Simulation summary

When interstitial H near the interface of SiO2 on Si(110) (7.7 Å into the Si from interface 1, bonded to 2 Si at charge +1, bonded to 1 Si at charge -1) is calculated with DFT-r2SCAN (remark: one site in one model; a metastable level in HSE06; the same calculation in HSE06 missed its lab check), the transition level above valence band of Si (+1/0) is 0.66 eV and the transition level above valence band of Si (0/-1) is 0.48 eV. We ran TASK on V_O near the interfaces of a Hf0.5Zr0.5O2/SiO2 bilayer on Si(001) (3.7 Å into the amorphous Hf0.5Zr0.5O2 from interface 3, the second interface of SiO2 with Hf0.5Zr0.5O2, at a site bonded to 2 Hf + 1 Zr) (remark: one site in one model; a metastable level in HSE06; not converged with the cell's size; a lower structure may be missing; the same calculation in HSE06 missed its lab check) and found that its transition level above valence band of Si (+2/+1) is 0.67 eV. We ran DFT-HSE06 on a Si dangling bond (backed by three Si) near the interface of HfO2/SiO2 on Si(001) (model 2) (0.8 Å into the Si from interface 1, the upper (001) face of Si against SiO2) (remark: one site in one model; this method failed its lab check) and found that its transition level above valence band of Si (+1/0) is 0.05 eV, its transition level below conduction band of Si (+1/0) is 1.07 eV, its transition level above valence band of amorphous SiO2 (+1/0) is 4.02 eV, its transition level below conduction band of amorphous SiO2 (+1/0) is 3.46 eV, its transition level above valence band of amorphous HfO2 (+1/0) is 3.38 eV and its transition level below conduction band of amorphous HfO2 (+1/0) is 2.18 eV. We ran DFT-r2SCAN on V_O near the Al2O3/Si(001) interface (4.3 Å into the amorphous Al2O3 from interface 1, the upper (001) face of Si against Al2O3, at a site bonded to 3 Al) (remark: one site in one model; one charge is only metastable; includes a wider rearrangement of the stack; not converged with the cell's size; an unsure charge correction; a lower structure may be missing; the same calculation in HSE06 missed its lab check) and found that its transition level above valence band of Si (+2/+1) is 1.68 eV. We ran DFT-HSE06 on V_N near the Si4O5N2/Si(001) interface (1.9 Å into the amorphous Si4O5N2 from interface 2, at a site bonded to 3 Si) (remark: one site in one model; one charge is only metastable; the defect moves or rebonds away from this site; a lower state of another sort isn't counted; this method missed its lab check) and found that its transition level above valence band of Si (+1/0) is 1.81 eV, its transition level below conduction band of Si (+1/0) is -0.68 eV, its transition level above valence band of amorphous Si4O5N2 (+1/0) is 4.08 eV and its transition level below conduction band of amorphous Si4O5N2 (+1/0) is 1.92 eV. When a silicon vacancy close to the Si(001)/HfO2 interface (1.7 Å into the Si from interface 1, the upper (001) face of Si against HfO2, at a site bonded to 4 Si) is calculated with DFT-HSE06 (remark: one site in one model; includes a wider rearrangement of the stack; not converged with the cell's size; this method missed its lab check), the transition level above valence band of Si (+2/+1) is 0.06 eV, the transition level below conduction band of Si (+2/+1) is 1.07 eV, the transition level above valence band of amorphous HfO2 (+2/+1) is 2.25 eV, the transition level below conduction band of amorphous HfO2 (+2/+1) is 3.31 eV, the transition level above valence band of Si (+1/-1) is 0.99 eV and the transition level below conduction band of Si (+1/-1) is 0.13 eV. When interstitial H near the Si3N4/Si(001) interface (7.2 Å into the Si from interface 1, bonded to 2 Si at charge +1, bonded to 1 Si at charge -1) is calculated with HISS (remark: one site in one model; the same calculation in HSE06 missed its lab check), the transition level above valence band of Si (+1/-1) is 1.08 eV. We ran TASK on Si dangling bond back-bonded to two Si and one O near the interface of the ZrO2/SiO2/Si(001) stack (0.6 Å into the Si from interface 1, the upper (001) face of Si against SiO2) (remark: one site in one model; the same calculation in HSE06 failed its lab check) and found that its transition level above valence band of Si (+1/0) is 0.18 eV. When V_O near the Si2N2O/Si(001) interface (2.3 Å into the amorphous Si2N2O from interface 2, at a site bonded to 2 Si) is calculated with HISS (remark: one site in one model; one charge is only metastable; includes a wider rearrangement of the stack; the same calculation in HSE06 missed its lab check), the transition level above valence band of Si (+2/0) is -0.41 eV and the transition level above valence band of Si (+1/0) is -0.89 eV. When a Si dangling bond (backed by three Si) near the interface of Al2O3/SiO2 on Si(001) (0.7 Å into the Si from interface 4, the lower (001) face of Si against SiO2) is calculated with TASK (remark: one site in one model; one charge is only metastable; the same calculation in HSE06 failed its lab check), the transition level above valence band of Si (+1/0) is -0.32 eV.